DFT results

At the CHGNet 0.3.0 (machine-learned potential) level, magnetite (Fe3O4) (Fd-3m) (under uniaxial strain of -2.4% in the [111] direction) (remark: not the ground state) shows an energy difference ΔE with respect to the unstrained lattice of 0.476 meV atom⁻¹ and a σ_uniaxial (tensile > 0) of -3.390 GPa.
According to CHGNet 0.3.0 (machine-learned potential), orthorhombic TiSiO4 (Cmmm) has an atomic volume of 9 Å³/atom.